DFT results

fluorite-type cobalt disilicide [Fm-3m], Cd_Si center, 6.25% Cd doping
functional: r2SCAN
mean density of states in a window of roughly ±0.4 eV centred on EF: 0.409 states/eV per atom

tetragonal Ta4N5 [I4/m]
functional: r2SCAN
volume per atom: 11.2 A^3/atom

ScAu [Pm-3m], Y substituting for Sc, 1 in 16
functional: r²SCAN+SOC
mean density of states in a window of roughly ±0.4 eV centred on EF: 0.697 states/eV per atom

orthorhombic Cu6BiSbSe8 [Amm2]
functional: PBEsol
mean density of states in a window of roughly ±0.4 eV centred on EF: 0.543 states/eV per atom
ΔE_mix vs. Pmm2 Cu3SbSe4 and Pmm2 Cu3BiSe4: -0.818 meV/atom

Mn3P, (001) film, about 9 Å thick, with V for the outermost Mn
functional: PBEsol+DMFT
maximum dynamically screened moment of a d shell in the paramagnetic state: 2.238 μ_B
largest instantaneous d-shell moment m_inst: 2.785 μ_B

monoclinic CsAlTe2 [C2], As_Te center (4-fold site), 1 in every 16 substituted
functional: r2SCAN
calculated maximum bandgap in the neighbourhood of the Fermi energy: 1.718 eV
calculated gap between the highest occupied and lowest unoccupied levels: 0.791 eV

Ca2Zn2Bi3 [P-1], In substituting for Bi (next to 1 Bi, 6 Ca and 1 Zn), 1 in 12
functional: LDA
mean density of states in a window of roughly ±0.4 eV centred on EF: 0.206 states/eV per atom

CrB-type vanadium monoboride
functional: HSE06
remark: doubtful: it includes the strain energy of another functional's geometry
E_f: -1.00 eV/atom
experiment: formation enthalpy = -138.49 kJ/mol (298 K)